With PBEsol, we obtain for YTi3O6 in R3 a theoretical density of 4.940 g/cc, an average nearest-neighbour interatomic distance of 2.007 Å, an a of 5.228 Å, a lattice parameter c of 14.00 Å, an average distance from Ti to its 6 nearest neighbors of 2.040 Å and an average distance from Y to its 6 nearest neighbors of 2.254 Å.

Calculations on the (001) surface of Sr2SiO4 in Fddd (12.9 Å film) with HSE06 yield an E_vac − E_CBM of 1.83 eV.

Calculations on neutral Vac_Zn in Cd3ZnS2Te2 in Pm (32 atoms per supercell, pure elements as reference) with HSE06 (remark: doubtful: it includes the strain energy of another functional's geometry) yield a defect formation enthalpy ΔHf of 3.70 eV.

With PBEsol, we obtain for Sr4Mg3 in I4/mmm a volume of 38.1 A^3/atom.

Calculations on Ga3AlP2NAs in Pm with MS2 yield a calculated band gap of 0.00 eV.

Calculations on P_O (site 1 of 2) in tetragonal red lead (substitution level 1/16) with r2SCAN yield a lattice parameter c of 6.716 Å, an average nearest-neighbor distance at the 3-coordinate dopant site of 2.662 Å and an atomic volume change ΔΩ/Ω0 of 1.962 %.

With HSE06, we obtain for a (110)-oriented surface of Ca2Mg3Y in P4/mmm (film thickness 5.4 Å) an E_vac − EF of 3.21 eV.

Calculations on the (11-20) surface of InAl3PAs3 in P3m1 (4.0 Å film) with r2SCAN+D3(BJ) (remark: doubtful: it includes the strain energy of another functional's geometry) yield a surface energy σ of 0.72 J/m².

With MS-PBEl, we obtain for Ca3Pd8Au in Cm a near-Fermi-level density of states (DOS, window half-width ≈ 0.4 eV) of 0.558 states/eV per atom.

Calculations on Mg2HgZnS4 in I-42m with HSE06 yield a volume of 22.7 A^3/atom.

Calculations on Ti2Ta4Nb in P-1 with r2SCAN yield a near-Fermi-level density of states (DOS, window half-width ≈ 0.4 eV) of 1.316 states/eV per atom.

Calculations on B3N2As in R32 with HSE06+D3(BJ) yield a calculated maximum bandgap in the neighbourhood of the Fermi energy of 1.908 eV and a calculated E_LUMO − E_HOMO of 1.908 eV.